Relaxed structures from a DFT study of As on Al's site at the Al core of the 30° Shockley partial in AlAs (F-43m)

They can include metastable forms and reference structures, such as a clean host or a free molecule. Learned potentials proposed many of the starting structures, and made any amorphous part.

The defect in the perfect supercell (Al287As289, charge -1), relaxed in r2SCAN:
576
Lattice="20.8685 -19.675 0 20.8685 19.675 0 0 0 16.0646" pbc="T T T"
As 20.87 -17.215 0.001
Al 23.188 -16.396 0.001
As 16.232 -13.934 0.001
As 23.187 -13.937 0.001
Al 18.55 -13.116 0.001
Al 25.505 -13.118 0.001
As 11.594 -10.656 0.001
As 18.55 -10.657 0.001
As 25.503 -10.659 0.001
Al 13.913 -9.837 0.001
Al 20.868 -9.838 0
Al 27.822 -9.839 0.001
As 13.913 -7.378 0
As 20.866 -7.379 0
As 27.803 -7.379 0.01
Al 9.277 -6.558 0.001
Al 16.231 -6.559 0
Al 23.184 -6.559 0
Al 30.116 -6.555 0.018
As 9.277 -4.099 0.001
As 16.232 -4.1 0
As 23.187 -4.1 0
As 30.141 -4.097 0.002
As 37.105 -4.096 0.003
Al 4.64 -3.279 0.001
Al 11.595 -3.279 0.001
Al 18.551 -3.281 0
Al 25.506 -3.279 0.001
Al 32.45 -3.251 0.023
As 4.639 -0.82 0.001
As 11.595 -0.82 0
As 18.552 -0.822 0
As 25.507 -0.82 0.001
As 32.455 -0.796 0.013
As 39.422 -0.817 0.001
Al 0.003 0.001 0.002
Al 6.958 -0.001 0.001
Al 13.914 -0.001 0
Al 20.87 -0.001 0
Al 27.825 0.001 0.001
Al 34.782 0.004 0.002
As 6.957 2.458 0
As 13.914 2.458 0
As 20.87 2.458 0
As 27.825 2.46 0.001
As 34.782 2.464 0.002
Al 9.276 3.277 0.001
Al 16.234 3.275 0
Al 23.189 3.279 0.001
Al 30.143 3.283 0.002
Al 37.101 3.282 0.002
As 9.275 5.736 0
As 16.235 5.733 0.001
As 23.189 5.738 0.001
As 30.144 5.742 0.001
Al 11.595 6.555 0.001
Al 18.552 6.556 0.001
Al 25.507 6.559 0.001
Al 32.463 6.56 0.001
As 11.595 9.015 -0.001
As 18.553 9.016 0.001
As 25.508 9.018 0.001
Al 13.923 9.806 0.011
Al 20.872 9.837 0.001
Al 27.826 9.839 0.001
As 20.875 12.297 0.001
As 27.827 12.298 0.001
Al 16.269 13.12 0.013
Al 23.192 13.117 0.001
As 23.19 15.576 0.001
Al 18.555 16.398 0.003
As 13.99 12.248 0.113
Al 19.709 -16.396 2.009
As 19.709 -13.937 2.009
As 26.666 -13.936 2.008
Al 15.072 -13.115 2.009
Al 22.027 -13.118 2.009
As 15.072 -10.656 2.009
As 22.026 -10.659 2.009
As 28.985 -10.657 2.008
Al 10.435 -9.837 2.009
Al 17.39 -9.837 2.009
Al 24.344 -9.839 2.009
As 10.436 -7.377 2.008
As 17.39 -7.378 2.008
As 24.335 -7.38 2.012
As 31.303 -7.378 2.007
Al 12.754 -6.558 2.008
Al 19.708 -6.56 2.008
Al 26.65 -6.559 2.016
Al 33.62 -6.555 2.032
As 5.799 -4.098 2.009
As 12.754 -4.099 2.008
As 19.71 -4.101 2.008
As 26.663 -4.098 2.01
As 33.622 -4.096 2.011
Al 8.118 -3.279 2.009
Al 15.073 -3.28 2.008
Al 22.028 -3.28 2.008
Al 28.981 -3.277 2.01
Al 35.942 -3.278 2.011
As 1.163 -0.819 2.01
As 8.117 -0.82 2.009
As 15.073 -0.821 2.008
As 22.029 -0.821 2.008
As 28.983 -0.817 2.011
As 35.941 -0.819 2.009
Al 3.481 0.001 2.009
Al 10.436 -0.001 2.009
Al 17.392 -0.003 2.008
Al 24.347 0 2.008
Al 31.297 0.017 2.018
Al 38.26 0 2.009
As 3.48 2.46 2.009
As 10.436 2.457 2.009
As 17.393 2.456 2.008
As 24.348 2.459 2.008
As 31.3 2.473 2.014
As 38.259 2.46 2.009
Al 5.799 3.279 2.009
Al 12.755 3.276 2.009
Al 19.711 3.278 2.008
Al 26.666 3.28 2.009
Al 33.622 3.283 2.01
As 12.755 5.735 2.009
As 19.712 5.737 2.008
As 26.667 5.739 2.009
As 33.622 5.741 2.01
Al 15.079 6.543 2.016
Al 8.117 6.558 2.008
Al 22.03 6.558 2.009
Al 28.984 6.561 2.009
As 15.082 8.998 2.019
As 22.031 9.017 2.009
As 28.985 9.02 2.009
Al 10.435 9.837 2.008
Al 17.395 9.835 2.011
Al 24.349 9.838 2.009
As 17.415 12.295 2.021
As 24.351 12.297 2.009
Al 19.729 13.117 2.017
Al 26.669 13.118 2.009
As 19.715 15.577 2.01
Al 22.032 16.397 2.01
As 20.869 -17.216 4.017
Al 23.188 -16.396 4.017
As 16.231 -13.936 4.017
As 23.188 -13.937 4.017
Al 18.549 -13.117 4.017
Al 25.507 -13.117 4.016
As 11.594 -10.656 4.017
As 18.549 -10.658 4.017
As 25.506 -10.657 4.016
Al 13.912 -9.837 4.017
Al 20.867 -9.839 4.017
Al 27.825 -9.837 4.016
As 13.912 -7.378 4.016
As 20.863 -7.38 4.018
As 27.823 -7.378 4.016
Al 9.278 -6.557 4.016
Al 16.23 -6.559 4.016
Al 23.18 -6.558 4.019
Al 30.142 -6.558 4.016
As 9.277 -4.098 4.017
As 16.232 -4.1 4.016
As 23.186 -4.099 4.017
As 30.143 -4.098 4.017
As 37.102 -4.1 4.018
Al 4.641 -3.278 4.017
Al 11.595 -3.279 4.017
Al 18.55 -3.282 4.016
Al 25.504 -3.278 4.017
Al 32.462 -3.276 4.019
As 4.64 -0.819 4.017
As 11.595 -0.821 4.017
As 18.552 -0.823 4.015
As 25.505 -0.819 4.017
As 32.461 -0.816 4.018
As 39.42 -0.82 4.017
Al 0.001 0 4.017
Al 6.958 0.001 4.017
Al 13.914 -0.002 4.016
Al 20.869 -0.001 4.016
Al 27.823 0.002 4.018
Al 34.781 0.001 4.018
As 6.958 2.46 4.017
As 13.915 2.457 4.016
As 20.87 2.458 4.016
As 27.824 2.461 4.018
As 34.781 2.46 4.018
Al 9.277 3.279 4.016
Al 16.235 3.271 4.019
Al 23.189 3.279 4.016
Al 30.141 3.287 4.021
Al 37.1 3.279 4.017
As 9.277 5.738 4.016
As 16.238 5.728 4.022
As 23.19 5.738 4.016
As 30.142 5.745 4.019
Al 11.596 6.557 4.016
Al 18.554 6.556 4.018
Al 25.508 6.559 4.017
Al 32.462 6.56 4.018
As 11.595 9.017 4.016
As 18.555 9.015 4.018
As 25.509 9.018 4.016
Al 13.916 9.834 4.017
Al 20.873 9.836 4.018
Al 27.826 9.84 4.017
As 13.917 12.294 4.027
As 20.883 12.295 4.023
As 27.829 12.298 4.016
Al 16.236 13.116 4.018
Al 23.198 13.117 4.02
As 23.192 15.577 4.018
Al 18.553 16.395 4.017
Al 19.71 -16.396 6.025
As 19.709 -13.937 6.025
As 26.666 -13.936 6.024
Al 15.071 -13.117 6.025
Al 22.028 -13.117 6.025
As 15.071 -10.658 6.025
As 22.028 -10.658 6.024
As 28.985 -10.657 6.024
Al 10.435 -9.836 6.025
Al 17.389 -9.838 6.024
Al 24.346 -9.838 6.024
As 10.436 -7.377 6.025
As 17.387 -7.379 6.024
As 24.344 -7.378 6.024
As 31.302 -7.378 6.023
Al 12.754 -6.558 6.025
Al 19.704 -6.559 6.024
Al 26.663 -6.558 6.024
Al 33.623 -6.559 6.025
As 5.8 -4.098 6.025
As 12.754 -4.099 6.025
As 19.708 -4.1 6.024
As 26.665 -4.099 6.024
As 33.622 -4.098 6.026
Al 8.118 -3.278 6.025
Al 15.073 -3.281 6.024
Al 22.026 -3.279 6.024
Al 28.984 -3.279 6.025
Al 35.941 -3.28 6.026
As 1.161 -0.82 6.025
As 8.118 -0.819 6.025
As 15.073 -0.822 6.024
As 22.027 -0.82 6.024
As 28.984 -0.819 6.025
As 35.941 -0.82 6.025
Al 3.48 0 6.025
Al 10.437 0 6.024
Al 17.393 -0.007 6.024
Al 24.345 0.001 6.025
Al 31.302 0.002 6.026
Al 38.26 -0.001 6.025
As 3.479 2.46 6.025
As 10.436 2.459 6.024
As 17.396 2.45 6.024
As 24.346 2.46 6.025
As 31.302 2.462 6.026
As 38.259 2.459 6.025
Al 5.798 3.279 6.024
Al 12.755 3.278 6.024
Al 19.712 3.276 6.025
Al 26.665 3.281 6.025
Al 33.621 3.28 6.026
As 12.756 5.737 6.024
As 19.714 5.735 6.025
As 26.666 5.74 6.025
As 33.621 5.739 6.025
Al 8.117 6.559 6.024
Al 15.075 6.554 6.024
Al 22.032 6.556 6.025
Al 28.983 6.564 6.026
As 15.076 9.014 6.025
As 22.033 9.015 6.025
As 28.984 9.022 6.025
Al 10.436 9.838 6.024
Al 17.394 9.836 6.025
Al 24.351 9.837 6.025
As 17.396 12.296 6.025
As 24.357 12.296 6.026
Al 19.715 13.116 6.025
Al 26.673 13.118 6.025
As 19.712 15.575 6.025
Al 22.031 16.396 6.025
As 20.869 -17.216 8.033
Al 23.188 -16.396 8.033
As 16.231 -13.937 8.033
As 23.188 -13.937 8.033
Al 18.549 -13.117 8.033
Al 25.506 -13.117 8.032
As 11.594 -10.656 8.033
As 18.549 -10.658 8.032
As 25.506 -10.657 8.032
Al 13.913 -9.837 8.033
Al 20.867 -9.839 8.032
Al 27.824 -9.837 8.032
As 13.912 -7.378 8.033
As 20.863 -7.38 8.03
As 27.821 -7.378 8.031
Al 9.278 -6.558 8.034
Al 16.23 -6.559 8.033
Al 23.179 -6.559 8.028
Al 30.141 -6.559 8.03
As 9.277 -4.098 8.033
As 16.232 -4.1 8.033
As 23.186 -4.099 8.031
As 30.143 -4.098 8.033
As 37.101 -4.1 8.034
Al 4.641 -3.278 8.033
Al 11.595 -3.28 8.033
Al 18.55 -3.282 8.033
Al 25.504 -3.278 8.031
Al 32.462 -3.277 8.033
As 4.64 -0.819 8.033
As 11.595 -0.821 8.032
As 18.552 -0.823 8.033
As 25.505 -0.819 8.032
As 32.461 -0.817 8.033
As 39.42 -0.82 8.033
Al 0.001 0 8.033
Al 6.958 0 8.033
Al 13.914 -0.002 8.032
Al 20.869 -0.001 8.033
Al 27.823 0.001 8.032
Al 34.781 0 8.034
As 6.958 2.46 8.032
As 13.915 2.456 8.032
As 20.87 2.458 8.033
As 27.824 2.461 8.033
As 34.781 2.46 8.033
Al 9.277 3.279 8.032
Al 16.235 3.27 8.03
Al 23.188 3.279 8.034
Al 30.141 3.286 8.03
Al 37.1 3.279 8.033
As 9.277 5.738 8.032
As 16.238 5.726 8.027
As 23.19 5.738 8.034
As 30.142 5.744 8.032
Al 11.596 6.557 8.032
Al 18.554 6.555 8.032
Al 25.508 6.559 8.034
Al 32.462 6.56 8.033
As 11.596 9.017 8.032
As 18.555 9.015 8.032
As 25.509 9.018 8.034
Al 13.916 9.834 8.032
Al 20.873 9.836 8.032
Al 27.826 9.84 8.034
As 13.917 12.294 8.023
As 20.882 12.295 8.028
As 27.829 12.298 8.034
Al 16.236 13.116 8.033
Al 23.197 13.117 8.031
As 23.191 15.576 8.033
Al 18.552 16.395 8.033
Al 19.709 -16.396 10.041
As 19.709 -13.937 10.04
As 26.666 -13.937 10.04
Al 15.072 -13.115 10.041
Al 22.027 -13.118 10.04
As 15.072 -10.656 10.041
As 22.026 -10.659 10.04
As 28.984 -10.658 10.04
Al 10.435 -9.837 10.042
Al 17.39 -9.837 10.04
Al 24.344 -9.839 10.039
As 10.436 -7.378 10.042
As 17.39 -7.379 10.04
As 24.333 -7.38 10.035
As 31.301 -7.379 10.038
Al 12.754 -6.558 10.041
Al 19.708 -6.56 10.04
Al 26.648 -6.558 10.031
Al 33.618 -6.557 10.017
As 5.799 -4.098 10.041
As 12.754 -4.099 10.041
As 19.71 -4.101 10.041
As 26.663 -4.098 10.038
As 33.622 -4.098 10.042
Al 8.117 -3.279 10.041
Al 15.073 -3.28 10.041
Al 22.028 -3.28 10.04
Al 28.981 -3.277 10.039
Al 35.942 -3.279 10.042
As 1.162 -0.819 10.04
As 8.117 -0.82 10.04
As 15.073 -0.821 10.041
As 22.029 -0.821 10.041
As 28.983 -0.817 10.04
As 35.941 -0.82 10.042
Al 3.48 0 10.041
Al 10.436 -0.001 10.04
Al 17.392 -0.003 10.041
Al 24.347 0 10.041
Al 31.298 0.015 10.034
Al 38.26 0 10.042
As 3.48 2.46 10.041
As 10.435 2.457 10.04
As 17.393 2.456 10.041
As 24.348 2.459 10.041
As 31.3 2.472 10.037
As 38.259 2.459 10.041
Al 5.798 3.279 10.041
Al 12.755 3.276 10.04
Al 19.711 3.277 10.041
Al 26.666 3.28 10.042
Al 33.622 3.282 10.041
As 12.755 5.734 10.039
As 19.712 5.737 10.041
As 26.667 5.739 10.042
As 33.622 5.741 10.041
Al 15.079 6.541 10.033
Al 8.117 6.558 10.04
Al 22.03 6.558 10.041
Al 28.984 6.56 10.042
As 15.082 8.995 10.029
As 22.031 9.017 10.041
As 28.985 9.019 10.042
Al 10.434 9.836 10.039
Al 17.395 9.834 10.04
Al 24.349 9.838 10.041
As 17.413 12.295 10.031
As 24.351 12.297 10.041
Al 19.726 13.116 10.034
Al 26.669 13.118 10.042
As 19.714 15.576 10.041
Al 22.031 16.397 10.041
As 13.984 12.241 11.937
As 20.87 -17.215 12.049
Al 23.188 -16.396 12.049
As 16.232 -13.934 12.049
As 23.186 -13.937 12.048
Al 18.55 -13.116 12.049
Al 25.505 -13.118 12.048
As 11.595 -10.656 12.049
As 18.55 -10.657 12.048
As 25.503 -10.659 12.047
Al 13.913 -9.837 12.049
Al 20.868 -9.838 12.049
Al 27.822 -9.839 12.047
As 13.913 -7.378 12.049
As 20.866 -7.379 12.048
As 27.8 -7.379 12.036
Al 9.277 -6.558 12.049
Al 16.231 -6.559 12.049
Al 23.184 -6.559 12.048
Al 30.113 -6.555 12.025
As 9.277 -4.099 12.049
As 16.232 -4.1 12.049
As 23.187 -4.1 12.048
As 30.141 -4.097 12.047
As 37.103 -4.099 12.05
Al 4.64 -3.279 12.049
Al 11.595 -3.279 12.049
Al 18.551 -3.281 12.049
Al 25.506 -3.279 12.048
Al 32.45 -3.253 12.032
As 4.639 -0.82 12.049
As 11.595 -0.821 12.049
As 18.552 -0.822 12.049
As 25.507 -0.82 12.049
As 32.456 -0.798 12.039
As 39.421 -0.818 12.049
Al 0.003 0 12.049
Al 6.958 -0.001 12.049
Al 13.914 -0.001 12.049
Al 20.87 -0.001 12.049
Al 27.825 0.001 12.049
Al 34.782 0.004 12.049
As 6.957 2.458 12.048
As 13.914 2.457 12.048
As 20.87 2.458 12.049
As 27.825 2.46 12.049
As 34.782 2.464 12.049
Al 9.276 3.277 12.048
Al 16.234 3.275 12.049
Al 23.189 3.279 12.049
Al 30.143 3.283 12.05
Al 37.101 3.282 12.049
As 9.275 5.735 12.048
As 16.234 5.733 12.048
As 23.189 5.738 12.049
As 30.144 5.742 12.05
Al 11.594 6.553 12.047
Al 18.552 6.556 12.049
Al 25.507 6.558 12.05
Al 32.463 6.56 12.05
As 11.594 9.012 12.046
As 18.553 9.016 12.049
As 25.508 9.018 12.049
Al 13.922 9.801 12.037
Al 20.872 9.837 12.049
Al 27.826 9.839 12.05
As 20.875 12.296 12.048
As 27.827 12.298 12.049
Al 16.264 13.117 12.04
Al 23.192 13.117 12.049
As 23.19 15.576 12.049
Al 18.554 16.397 12.049
Al 19.715 -16.39 14.057
As 19.712 -13.932 14.057
As 26.657 -13.946 14.056
Al 15.072 -13.116 14.057
Al 22.03 -13.115 14.057
As 15.072 -10.657 14.057
As 22.028 -10.656 14.057
As 28.969 -10.677 14.056
Al 10.435 -9.837 14.057
Al 17.39 -9.838 14.057
Al 24.347 -9.837 14.056
As 10.436 -7.377 14.057
As 17.39 -7.378 14.057
As 24.343 -7.378 14.056
As 31.157 -7.429 14.051
Al 12.754 -6.558 14.057
Al 19.708 -6.559 14.057
Al 26.661 -6.558 14.056
As 33.619 -6.557 14.057
As 5.799 -4.098 14.057
As 12.754 -4.099 14.057
As 19.71 -4.1 14.056
As 26.665 -4.099 14.056
As 33.622 -3.945 14.061
Al 8.117 -3.279 14.057
Al 15.073 -3.28 14.057
Al 22.028 -3.28 14.057
Al 28.983 -3.277 14.057
Al 35.965 -3.253 14.059
As 1.16 -0.821 14.057
As 8.117 -0.82 14.057
As 15.073 -0.821 14.057
As 22.029 -0.821 14.057
As 28.984 -0.818 14.057
As 35.954 -0.798 14.058
Al 3.478 -0.002 14.057
Al 10.436 -0.001 14.057
Al 17.392 -0.003 14.057
Al 24.348 0 14.057
Al 31.302 0.005 14.058
Al 38.27 0.014 14.057
As 3.476 2.456 14.057
As 10.436 2.458 14.056
As 17.393 2.456 14.057
As 24.348 2.459 14.057
As 31.302 2.464 14.058
As 38.265 2.471 14.058
Al 5.794 3.272 14.057
Al 12.755 3.277 14.057
Al 19.711 3.278 14.057
Al 26.666 3.28 14.058
Al 33.622 3.281 14.058
As 12.755 5.737 14.056
As 19.711 5.737 14.057
As 26.666 5.739 14.057
As 33.622 5.74 14.058
Al 8.106 6.543 14.057
Al 15.076 6.552 14.057
Al 22.029 6.558 14.057
Al 28.984 6.561 14.058
As 15.077 9.011 14.057
As 22.03 9.017 14.057
As 28.985 9.02 14.058
Al 10.418 9.806 14.055
Al 17.395 9.834 14.057
Al 24.349 9.838 14.057
As 17.399 12.294 14.058
As 24.351 12.297 14.057
Al 19.717 13.116 14.057
Al 26.668 13.117 14.057
As 19.712 15.575 14.058
Al 22.03 16.395 14.057
